Calculated properties

When isolated Sr atom on a suspended pristine 1T-TiS₂ monolayer is calculated with r²SCAN+rVV10 (remark: not checked against measurements), the through-sheet diffusion barrier from where the atom lands is 5.24 eV.
We ran PBEsol on the band of the P-H stretch of PH2 bonded to Si (2 modes per cell) at the reacting site after the step PH3(g) → PH2* + H* (at the two atoms of one dimer (bare Si and bare Ge)) on clean Si(001)-2×1 (2.4 nm² cell) (remark: the product may have lower forms) and found that its intensity-weighted mean harmonic frequency is 2269 cm⁻¹.
We ran r2SCAN on an O atom (bonded to 1 In, 1 Ga and 1 Zn; to 1 In, 1 Ga and 2 Zn without the defect; 3.21 Å from the defect) at an O vacancy holding two H (charge +2; as one H on metal and a hydroxyl; the missing O was bonded to 3 In and 1 Zn; nearest metals In at 1.8 Å, Zn at 2.0 Å, In at 2.4 Å, In at 2.6 Å and Ga at 3.5 Å) in amorphous InGaZnO4 (remark: such values missed their lab check; a learned potential made the glass; includes a lasting rearrangement of the glass; the sign means little, as η is near 1) and found that its C_Q(¹⁷O) is 4.16 MHz and its electric-field-gradient (EFG) asymmetry η is 0.94.
We ran unimolecular rate theory on r²SCAN-D4//PBE0-D3(BJ) on gaseous MoCl5 (10 Pa in 100 Pa N₂) (remark: the same calculation in ωB97M-V missed its lab check on main-group rates) and found that its log10 of an upper bound on the total one-step unimolecular decomposition rate in s⁻¹ at 100 °C is -11.7, its log10 of an upper bound on the total one-step unimolecular decomposition rate in s⁻¹ at 200 °C is -5.9, its log10 of an upper bound on the total one-step unimolecular decomposition rate in s⁻¹ at 300 °C is -2.4, its log10 of an upper bound on the total one-step unimolecular decomposition rate in s⁻¹ at 400 °C is -0.1 and its lower bound on decomposition temperature T_dec, defined by a total one-step unimolecular rate of 0.01 s⁻¹ is 315 °C.
When Cl at the P site of monolayer black phosphorus (free-standing) is calculated with dielectric-dependent range-separated hybrid r²SCAN (remark: such values missed their lab check), the acceptor level (0/1-) above E_v is 1.93 eV, the acceptor level (0/1-) below E_c is 0.22 eV and the position of the 0/-1 defect transition level relative to E_vac is -3.83 eV.
We ran r²SCAN-D4//ωB97X-D3(BJ) on the gas-phase dissociative electron attachment e⁻ + Zr(GeH3)Cl3 → Zr(GeH3)Cl2 + Cl⁻ (remark: not checked against measurements) and found that its 0 K thermochemical threshold energy is 1.58 eV.
When a Zn atom (bonded to 4 O at 1.94 to 2.04 Å) in amorphous multicomponent oxide with In, Ga and Zn cations in a mole ratio of 2:1:3 (sample 1, generated by quenching, no defect introduced) is calculated with r²SCAN with semicore states (remark: such values missed their lab check; a learned potential made the glass), the ⁶⁷Zn quadrupolar coupling constant C_Q is -22.5 MHz.
We ran B2GP-PLYP-D3(BJ)//ωB97X-D3(BJ) on the gas-phase dissociative electron attachment e⁻ + Mo(NtBu)Br → MoBr + NtBu⁻ (remark: not checked against measurements) and found that its 0 K thermochemical threshold energy is 4.65 eV.